BaZn(CO3)2 [R-3] was studied in r2SCAN meta-GGA, where its electrons per atom (filled shells, O 2p) equals 4.9 and its band centre from the valence band top (filled shells, O 2p) equals -3.08 eV.
Within r2SCAN meta-GGA, CaSc4Rh5 [P4/mmm] is found to have a permittivity at 633 nm (ε1) of -7.2 and a permittivity at 633 nm (ε2) of 11.
Within r2SCAN+rVV10, Pb3SnBr8 [R-3m] is found to have an energy above hull of 43 meV/atom, a cohesive energy of 3.01 eV/atom, a density of 5.48 g/cm³ and a formation energy with spin-orbit coupling of -0.882 eV/atom.
MnAgZn2 [Fm-3m] was studied in r2SCAN meta-GGA, where its magnetisation equals 0.77 T and its spin polarisation at Fermi level equals -25 %.
AgCoF5 [C2/m] was studied in HSE06 hybrid DFT, where its sizes of the largest moments within atomic spheres (Co) equals 3.15 μB and its sizes of the largest moments within atomic spheres (Ag) equals 0.62 μB.
Within r2SCAN meta-GGA, Mg2CuIn [I4/mmm] is found to have a resistivity times mean free path along worst axis of 11.4 ×10⁻¹⁶ Ω m².
YCu4Ga [F-43m] was studied in r2SCAN meta-GGA, where its nearest neighbours (Cu–Cu) equals 2.48 Å, its nearest neighbours (Cu–Ga) equals 2.92 Å and its nearest neighbours (Y–Cu) equals 2.92 Å.
MnGa2Se2S2 [C2] was studied in r2SCAN meta-GGA, where its energy of formation equals -0.85 eV per atom.
La6SbS4 [Cmcm] was studied in HSE06 hybrid DFT, where its theoretical band gap equals 0.00 eV.
BaIrTeO6 [P312] was studied in HSE06 hybrid DFT, where its theoretical least direct gap equals 1.80 eV.
HoRhGe [Pnma] was studied in r2SCAN meta-GGA, where its electrons per atom (filled shells, Ho 5d) equals 2.1, its band centre from the Fermi level (filled shells, Ho 5d) equals -2.63 eV, its electrons per atom (filled shells, Rh 4d) equals 8.3, its band centre from the Fermi level (filled shells, Rh 4d) equals -2.74 eV, its electrons per atom (filled shells, Ge 4s) equals 1.3 and its band centre from the Fermi level (filled shells, Ge 4s) equals -9.25 eV.
Within HSE06 hybrid DFT, Sc4SiTe3 [I4/mmm] is found to have a theoretical band gap with spin-orbit coupling of 0.00 eV.
C10H11NO2 [P2_1] was studied in r2SCAN with spin–orbit coupling, where its r2SCAN gap with the coupling equals 3.58 eV.
TlSrPO4 [P2_1/m] was studied in r2SCAN+rVV10, where its field gradient Vzz (P) equals -0.67 ×10²¹ V/m² and its field gradient's asymmetry (P) equals 0.75.
Within r2SCAN+rVV10, Rb2AgSnBr5 [Cmc21] is found to have an electrons per atom (filled shells, Rb 4p) of 6.0, a band centre from the valence band top (filled shells, Rb 4p) of -9.86 eV, an electrons per atom (filled shells, Ag 4d) of 9.9, a band centre from the valence band top (filled shells, Ag 4d) of -2.17 eV, an electrons per atom (filled shells, Sn 5s) of 2.0 and a band centre from the valence band top (filled shells, Sn 5s) of -5.03 eV.
Within r2SCAN meta-GGA, IrB (iridium monoboride) [Cmcm] is found to have an energy of formation of -0.26 eV per atom.
Within r2SCAN+rVV10, Na2BaSnS4 [I-42m] is found to have an energy of formation of -1.41 eV per atom.
Within r2SCAN+rVV10 shifted to the HSE06 gap, C4H8Cl2O2Sn [P21/c] is found to have a refractive index at 589 nm (at 3° from c) of 1.66, a refractive index at 589 nm (nearly perpendicular to the bc plane) of 1.69 and a refractive index at 589 nm (along b) of 1.73.
Within r2SCAN meta-GGA, FeIr3 [I4/mmm] is found to have a field gradient Vzz (Fe) of -1.85 ×10²¹ V/m² and a field gradient's asymmetry (Fe) of 0.00.
Within r2SCAN meta-GGA, Na3U2NpS6 [C2/m] is found to have a largest spin moment within a sphere of 3.69 μB.
Within HSE06 hybrid DFT, Cs2AgAl3F12 [R-3m] is found to have a theoretical least direct gap of 5.81 eV and a theoretical band gap with spin-orbit coupling of 5.72 eV.
La2Ni4GaAs3 [P-4m2] was studied in r2SCAN meta-GGA, where its electrons per atom (filled shells, La 5d) equals 2.3, its band centre from the Fermi level (filled shells, La 5d) equals -2.96 eV, its electrons per atom (filled shells, La 4f) equals 0.2, its band centre from the Fermi level (filled shells, La 4f) equals -1.94 eV, its electrons per atom (filled shells, Ni 3d) equals 8.9 and its band centre from the Fermi level (filled shells, Ni 3d) equals -1.95 eV.
K5NaO2Se [P4/mmm] was studied in r2SCAN+rVV10, where its mean Bader charge (K) equals 0.77 e, its mean Bader charge (Na) equals 0.79 e, its mean Bader charge (O) equals -1.55 e and its mean Bader charge (Se) equals -1.52 e.
Within r2SCAN+U, Cs3CrF6 [C2/m] is found to have an energy of formation of -3.10 eV per atom.